DFT results

With r2SCAN, we obtain for orthorhombic ScV2Ni2N5 [Cmmm] a density of states within about 0.4 eV of the Fermi level of 0.562 states/eV per atom.

Calculations on monoclinic ScZrGa2Ge2 [C2] with r²SCAN+rVV10 yield a density of states within about 0.4 eV of the Fermi level of 0.394 states/eV per atom.

With RPBE, we obtain for a neutral Bi vacancy in pyrite-type PtBi2 [Pa-3] (24-atom cell) a density of states within about 0.4 eV of the Fermi level of 0.425 states/eV per atom.

Calculations on neutral V_{La} in monoclinic LaPt3Si [Pm] (30 atoms per supercell) with PBE yield a density of states within about 0.4 eV of the Fermi level of 0.389 states/eV per atom.

With PBE, we obtain for trigonal NaCu4S4 [P-3m1] a density of states within about 0.4 eV of the Fermi level of 0.259 states/eV per atom.

Calculations on Cu_{Ni} (next to 7 Fe and 5 Ni) in orthorhombic NiFe [Fmmm] (25% Cu substitution) with rev-vdW-DF2 yield a density of states within about 0.4 eV of the Fermi level of 0.893 states/eV per atom, a spin polarisation near the Fermi level of -34.17 %, a net spin moment of the cell of 11.74 μB and a largest spin moment on one atom of 2.545 μB.

Calculations on Ag_{Pt} in cubic platinum [Fm-3m] (on 1 of 27 sublattice sites) with AM05 yield a density of states within about 0.4 eV of the Fermi level of 1.492 states/eV per atom.

Calculations on Li2Si [R-3m] with revPBE+D3(BJ) yield a density of states within about 0.4 eV of the Fermi level of 0.176 states/eV per atom.

Calculations on P substituting for Se in 1T-PtSe2 [P-3m1] (1 in 18) with PBE+D3(BJ) (remark: doubtful) yield a density of states within about 0.4 eV of the Fermi level of 0.249 states/eV per atom.

Calculations on neutral Ru_{Nb} in rhombohedral TiNbRu4Al2 [R-3m] (32 atoms per supercell) with PBE (remark: doubtful) yield a density of states within about 0.4 eV of the Fermi level of 0.569 states/eV per atom.

With r2SCAN, we obtain for B_{C} in hexagonal MgZrInC [P-6m2] (on 1 of 8 sublattice sites) a density of states within about 0.4 eV of the Fermi level of 0.297 states/eV per atom.

Calculations on neutral V_{La} in trigonal LaAl2Ge2 [P-3m1] (-1.5% biaxial strain in the (0001) plane, 45-atom supercell) with r2SCAN yield a density of states within about 0.4 eV of the Fermi level of 0.292 states/eV per atom.

Calculations on tetragonal ordered Hf1.5Ti0.5CN [P4mm] with PBEsol yield a density of states within about 0.4 eV of the Fermi level of 0.234 states/eV per atom.

With PBEsol, we obtain for Co_{Ni} in tetragonal PdNiGe [P4/nmm] (12.5% Co substitution) a density of states within about 0.4 eV of the Fermi level of 0.205 states/eV per atom.

Calculations on neutral V_{W} in rhombohedral NbWS4 [R3m] (24 atoms per supercell) with GFN1-xTB (tight binding) yield a density of states within about 0.4 eV of the Fermi level of 0.717 states/eV per atom.

Calculations on Si_{Al} in cubic RuNiAl2 [Fm-3m] (on 1 of 16 sublattice sites) with PBE+rVV10L yield a density of states within about 0.4 eV of the Fermi level of 0.400 states/eV per atom.

With PBEsol, we obtain for neutral Zr_{Ti} (site 1 of 2) in monoclinic Zr3Ti4N7 [C2/m] (42 atoms per supercell) a density of states within about 0.4 eV of the Fermi level of 0.393 states/eV per atom.

With r2SCAN, we obtain for a neutral W-on-Mo antisite in W2MoC3 [P-6m2] (24-atom cell) a density of states within about 0.4 eV of the Fermi level of 0.157 states/eV per atom.

With PBEsol, we obtain for tetragonal Al3S4 [I41/amd] a density of states within about 0.4 eV of the Fermi level of 0.233 states/eV per atom.

Calculations on CoPd2Ni [Pmm2] with PBEsol yield a density of states within about 0.4 eV of the Fermi level of 1.196 states/eV per atom, a spin polarisation near the Fermi level of -63.24 % and a largest spin moment on one atom of 1.973 μB.

Calculations on Cu_{Al} in CsCl-type AlRh (on 1 of 16 sublattice sites) with AM05 yield a density of states within about 0.4 eV of the Fermi level of 0.232 states/eV per atom.

Calculations on In_{Al} in hcp aluminum (1.39% In substitution) with PBE (remark: doubtful) yield a density of states within about 0.4 eV of the Fermi level of 0.472 states/eV per atom.

With PBE, we obtain for tetragonal FeCo3PdNi3 [P-4m2] a density of states within about 0.4 eV of the Fermi level of 1.131 states/eV per atom, a spin polarisation near the Fermi level of -56.15 % and a largest spin moment on one atom of 2.589 μB.

With r2SCAN, we obtain for O_{C} in hexagonal Zr2TaC [P63/mmc] (12.5% O substitution) a density of states within about 0.4 eV of the Fermi level of 0.766 states/eV per atom.